Compound & Space group & Case & Functional & Remark & Result \\
\hline
free pair of neutral lutetium and lead atoms & - & lowest electronic state found, relative to the separate atoms & scalar-relativistic ωB97M-V & not checked against measurements & interaction potential at an internuclear distance of 0.45 Å 7709.9 eV; interaction potential at an internuclear distance of 0.5 Å 5405.6 eV; interaction potential at an internuclear distance of 0.6 Å 2761.1 eV; interaction potential at an internuclear distance of 0.7 Å 1527.2 eV; interaction potential at an internuclear distance of 0.8 Å 884.3 eV; interaction potential at an internuclear distance of 0.9 Å 531.2 eV \\
otherwise clean Si(001)-2×1 & - & reaction SiH2Cl* → SiH2* + Cl* (decomposition of an adsorbed fragment; the group's Cl moves to a surface Si atom that is three or more bonds from its site, and its Si atom bonds to a surface Si atom that is two bonds from its site) at the two atoms of one dimer (Si-SiH2Cl and Ge-Cl), 2.36 nm² cell & HSE06-D3(BJ)//r²SCAN+rVV10 & r2SCAN+rVV10 missed its lab check on barriers; a state with two lone dangling bonds may have a lower, spin-polarized form; the reference surface relaxed to a lower form & activation energy 0.55 eV; activation energy for the back reaction 1.02 eV \\
an O vacancy near the interface of SiO2 on the polar faces of 4H-SiC (model 3) & - & 4.4 Å into the amorphous SiO2 from interface 2, the C face, (000-1), of 4H-SiC against SiO2, at a site bonded to 2 Si & HSE06 & one site in one model; this method missed its lab check & disproportionation energy U_eff for 2 D^q → D^(q+1) + D^(q−1), q = +1 -2.05 eV \\
amorphous In-Ga-Zn oxide (In:Ga:Zn = 2:3:1) & - & Ga atom (bonded to 4 O at 1.84 to 1.90 Å), defect-free, quenched sample 7 & r²SCAN with semicore states & such values missed their lab check; a learned potential made the glass & gallium-71 quadrupolar coupling C_Q -17.9 MHz \\
organosilicate glass (SiCOH) with CH2 as a quarter of its bridges (modelled as Si32C16O48H32) & - & reaction Si-C + HBr → Si-Br + H-C of one molecule with one Si-C bond, at one 1.85 Å bond picked as typical, with the attacked Si bonded to 2 O and 2 C, and the leaving C to 2 H and 2 Si at angles of 110°, 110° and 111° to the bond & PBE0-D3(BJ) on r²SCAN+rVV10 geometries & not checked against measurements; the glass is a bond-switching model & energy of the molecular precursor state relative to the gas-phase molecule plus the empty glass -0.57 eV \\
beta-gallium oxide & C2/m & Ca_Ga–In_Ga pair, charge 0, spin 1/2, on the Ga site with 6 O at a mean 2.00 Å and the Ga site with 6 O at a mean 2.00 Å, about C1 symmetry, nucleus: Ga with 4 O at 1.81 to 1.90 Å, 1.9 Å from the atom with the most spin & PBEsol on HSE06 geometries & - & nuclear quadrupole coupling constant (NQCC) of gallium-69 27.6 MHz; Voronoi spin population of the atom -0.003 electrons \\
gaseous SnMe2(CF3) & - & name: dimethyl(trifluoromethyl)tin & binary-encounter-Bethe (BEB) theory on G0W0 levels//ωB97X-D3(BJ) & this method missed its lab check & peak value of the total electron ionisation cross-section Q_ion 15.1 Å² \\
reaction 5 Mo(N(CH3)2)4(g) + Si3H8(g) → Mo5Si3(s) + 14 HN(CH3)2(g) + 6 CH3NCH2(g) & - & - & optB88-vdW//rev-vdW-DF2 & this method missed its lab check, putting depositions too far uphill & electronic reaction energy ΔE_r -2.75 eV; free energy change of the reaction at 200 °C, 1 bar of each gas -12.60 eV; free energy change of the reaction at 300 °C, 1 bar of each gas -14.68 eV; free energy change of the reaction at 400 °C, 1 bar of each gas -16.72 eV \\
amorphous In-Ga-Zn oxide (In:Ga:Zn = 2:1:1) & - & O atom (bonded to 2 In and 2 Ga; to 2 In, 2 Ga and 1 Zn without the defect; 3.79 Å from the defect) at an O vacancy with one H 2.1 Å away (charge -1; as H on metal; the missing O was bonded to 2 Ga and 1 Zn; the metals nearest to the vacant site are Ga at 1.6 Å, Zn at 1.9 Å, Ga at 1.9 Å, Ga at 2.7 Å and Zn at 3.4 Å) & r2SCAN & not checked against measurements; a learned potential made the glass; it may ionize in a larger cell; metals trap two of the electrons, and in HSE06 such forms are almost never as stable as charge +1; without the cell's charged background, about 0.2 eV higher per unit of positive charge; with the core hole its sign may differ & O 1s binding energy shift in the initial-state approximation, relative to the O mean in the pristine film 0.25 eV; initial-state contribution to the O 1s binding energy shift, referenced to the same atom with no defect present 0.23 eV \\
homogeneous gas-phase protolytic reaction between WOCl₄ and PH₃ producing WO(PH₂)Cl₃ and HCl & - & - & r²SCAN-D4//ωB97X-D3(BJ) & the same calculation in ωB97M-V missed its lab check on activation energies; the saddle lies below the separated products & 298 K activation enthalpy for the singlet channel measured from the separated-reactant asymptote 60.7 kJ mol⁻¹ \\
single Fe adatom at a type-A step edge (square microfacet) of Ag(111) & - & - & transition-state theory on RPBE with r²SCAN+rVV10's prefactor & the same calculation in r2SCAN+rVV10 missed its lab check on barriers; only a scale, as the barrier is under 3 kT & per-path rate constant for adatom hopping on the terrace at 25 °C 1.1e+11 s⁻¹; per-path rate constant for adatom hopping on the terrace at 100 °C 2.1e+11 s⁻¹; per-path rate constant for adatom hopping on the terrace at 250 °C 4e+11 s⁻¹; per-path rate constant for adatom hopping on the terrace at 400 °C 5.8e+11 s⁻¹ \\
oxygen vacancy with 2 incorporated hydrogen atoms near the interface of amorphous Al₂O₃ on amorphous SiO₂ & - & 1.7 Å into the amorphous SiO2 from interface 1 & HSE06 & one site in one model; the passivant doesn't stay bonded at the defect; includes a wider rearrangement of the stack; an unsure charge correction; not checked against measurements & energy required to remove 2 H as free atoms, with E_F at the VBM of amorphous Al₂O₃ 9.15 eV \\
bare anatase TiO2(101) & - & surface Ti atom (bonded to 5 O, and to N of the adsorbate; 0.7 Å below the adsorbate-free surface's top heavy atom) beside the adsorbed product of the step Hf(NMe2)3* → Hf(NMe2)2* + NMe2* (earlier: Hf(NMe2)4 dissociates at its bond to NMe2), coverage 0.86 per nm² & HSE06 ΔSCF on r²SCAN+rVV10 geometries & its lab check passed, but had no case like this; the product may have lower forms; less sure, as electrons probably drifted into a level that the hole pulls down; less sure for a transition metal in a compound & Ti 2p3/2 BE shift from the substrate signal -0.58 eV \\
ferroelectric orthorhombic hafnium oxide & - & Al_Hf–Ta_Hf pair, charge +1, spin 1/2, about C1 symmetry, nucleus: Ta with 7 O at 1.93 to 2.26 Å, part of the defect, 4.19 Å from the atom with the most spin & HSE06 & transition-metal guests' couplings missed their lab check; the electron may be partly the host's own; the isotropic part lacks core polarization; in a test radical the isotropic part was over 25% off the all-electron value & anisotropic hf constant b(¹⁸¹Ta) (defined by A∥ = a + 2b) 0.32 MHz \\
amorphous Ga-Zn oxide (Ga:Zn = 1:1) & - & O atom (bonded to 2 Ga and 1 Zn; 3.56 Å from the defect) at interstitial H (charge +1; as a hydroxyl; nearest metals Zn at 2.2 Å, Ga at 2.3 Å, Zn at 2.4 Å, Zn at 2.6 Å and Ga at 2.6 Å) & LAK on r²SCAN geometries & such values missed their lab check; a learned potential made the glass & ¹⁷O QCC (C_Q) 6.01 MHz \\
aqueous Si(OH)₂F-OSiH₃ + HF reaction (Si–O cleavage, SiO₂ cluster model) & - & 6 further explicit waters, etchant at 1 mol/L, associative path & ωB97M-V/C-PCM//B3LYP-D4 & this method missed its lab check & ΔG of the product complex vs. separated reactants (25 °C) 19.1 kJ mol⁻¹ \\
Ti(CH₃)Cl₃* decomposition to Ti(CH₃)Cl₂* + Cl* on the Si termination of C49-TiSi₂(021) in the a < c < b cell setting & - & - & harmonic transition-state theory on rev-vdW-DF2 & this method missed its lab check on barriers; an adsorbed state has a lower form, perhaps behind a barrier; DFT didn't follow the whole path & log10 of the rate constant of the forward reaction in s⁻¹ at 200 °C 10.9; log10 of the rate constant of the forward reaction in s⁻¹ at 300 °C 11.1; log10 of the rate constant of the forward reaction in s⁻¹ at 400 °C 11.3 \\
initially clean GaAs(110) with 2.2 adsorbed HBr molecules per nm² & - & removal of one surface atom as AsBr3(g), 1.35 nm² cell & r²SCAN+rVV10 & not checked against measurements; an upper bound & energy of removal at the most favourable site found, using surface ligands where any are needed 6.34 eV \\
ordered Ga₀.₈₇₅Al₀.₁₂₅As & F4̄3m & Ti_Ga, an ordered alloy, on the 24g site with 4 As neighbours at a mean 2.46 Å & r²SCAN with HSE06 band edges & this method missed its lab check & most positive stable charge 1 e; lowest stable charge state q -1 e \\
C-type dysprosium oxide & - & S_O, in the growth that favours it most, with chemical potentials relative to the elements of -0.59 eV for S and -2.25 eV for O & r²SCAN with HSE06 band edges & the guest's 4f shell is frozen; not checked against measurements & E_f(q = +2, E_F = E_VBM) -1.27 eV; E_f(q = 0, E_F = E_VBM) 2.10 eV; ΔH_f (E_F = E_VBM + E_g/2) 2.10 eV \\
O-decorated V_N near the interface between Si₃N₄ and the polar Al₀.₂₅Ga₀.₇₅N surfaces & - & 1.2 Å into the amorphous Si3N4 from interface 1, the metal face, (0001), of Al0.25Ga0.75N against Si3N4 & HSE06 & one site in one model & net spin magnetic moment in charge state +1 0.00 μB; nearest-neighbour distance of the O atom (O–Si), q = +1 1.743 Å; IAO charge on the oxygen atom (q = +1) -0.81 e \\
(111) face of bare rhodium & - & ordered monolayer of the thiol C7H8S (R-SH → RS* + ½ H2, R = benzyl), 4.6 molecules per nm², 2 per cell & BEEF-vdW on rev-vdW-DF2 geometries & not checked against measurements & ΔE_rxn per molecule (vs uncoated surface + gas, negative if favourable) -1.63 eV; surface work function prior to functionalisation 5.36 eV \\
cobalt aluminide & Pm3̄m & under a constant hydrostatic pressure of 4 GPa, in tension along [100], other stresses relaxed, stress and strain counted from the hydrostatic state & r2SCAN & run without spin, though a magnetic state lies lower at the highest stress & interatomic distance for the most elongated Co–Co neighbor pair under 0% tensile strain 2.802 Å; interatomic distance for the most elongated Co–Co neighbor pair under 1% tensile strain 2.830 Å; interatomic distance for the most elongated Co–Co neighbor pair under 2.5% tensile strain 2.872 Å; interatomic distance for the most elongated Co–Co neighbor pair under 5% tensile strain 2.942 Å; interatomic distance for the most elongated Co–Co neighbor pair under 7.5% tensile strain 3.012 Å; interatomic distance for the most elongated Co–Co neighbor pair under 10% tensile strain 3.082 Å \\
an O vacancy near the interface of Al2O3/SiO2 on Si(001) & - & 0.9 Å into the amorphous SiO2 from interface 4, the lower (001) face of Si against SiO2, at a site bonded to 2 Si & HSE06 & one site in one model; one charge is only metastable; includes a wider rearrangement of the stack; this method missed its lab check & (+2/0) charge transition level above the Si VBM -0.79 eV; E_c − E(+2/0), Si 1.92 eV; thermodynamic transition level ε(+2/0) relative to the valence band maximum of amorphous Al₂O₃ 2.38 eV; (+2/0) charge transition level below the CBM of amorphous Al₂O₃ 3.06 eV; thermodynamic transition level ε(+2/0) relative to the valence band maximum of amorphous SiO₂ 2.87 eV; (+2/0) charge transition level below the CBM of amorphous SiO₂ 4.61 eV \\